Computed values

Compound & Space group & Case & Theory & Result & measured \\
\hline
VTaC2 & C2/m & (100) surface, 12.9 Å film & HSE06 hybrid DFT & WF 3.84 eV & - \\
CdHg$_{2}$S$_{3}$ & C2 & neutral S vacancy ($\mathrm{V_{S}}$) (3-fold site), 24-atom cell & r2SCAN+D3(BJ) & calculated widest band gap in the vicinity of the Fermi level 1.827 eV; calculated E$_{gap}$ (HOMO-LUMO) 1.827 eV & - \\
HfVO4 & C2/m & (100) surface, 18.1 Å film & r2SCAN+rVV10 & calculated energy band gap 0.93 eV & - \\
LaZnIn & P6$_{3}$mc & substitutional Cd on the In site ($\mathrm{Cd_{In}}$), 1 in 8 & HSE06 hybrid DFT & substitutional energy 0.85 eV & - \\
Ba2LaTaO6 & R-3 & Se substituting for O, 1 in 18 & r2SCAN meta-GGA & substitutional energy 3.47 eV & - \\
CrMnRuAs & F$\bar{4}$3m & - & PET-OMat-S (machine-learned potential) & formation energy per atom -0.06 eV per atom & - \\
K$_{2}$MgCoH$_{6}$ & P$\bar{3}$ & neutral K interstitial ($\mathrm{K_{i}}$), 30-atom cell & PBEsol+SOC & average DOS within approximately ±0.4 eV of the Fermi level 0.204 states/eV per atom; net magnetic moment of the simulation cell (spin only) 3.678 Bohr magnetons; maximum site-projected spin moment 0.746 Bohr magnetons; largest magnitude of the atomic orbital moment μ$_{L}$ 0.030 Bohr magnetons & - \\
MgLaPt & P4/nmm & - & r2SCAN meta-GGA & average volume per atom 23.6 A^3/atom & - \\
Ag$_{3}$Zn$_{3}$In(0001) slab & P6$_{3}$/m & 9.3 Å film & HSE06 hybrid DFT & WF 4.39 eV & - \\
SrAg$_{4}$Zn & P3m1 & substitutional Ca on the Sr site ($\mathrm{Ca_{Sr}}$), 1 in 9 & MS0 & average DOS within approximately ±0.4 eV of the Fermi level 0.388 states/eV per atom & - \\
V(111) slab & Im$\bar{3}$m & 7.7 Å film & PET-OMAD-S (machine-learned potential) & surface formation energy 2.78 J/m^2 & V (bcc, Im-3m): mean surface energy 2.5 J/m² \\
V$_{7}$Mo$_{2}$ & C2/m & - & DFT (PBEsol) & average DOS within approximately ±0.2 eV of the Fermi level 1.337 states/eV per atom & - \\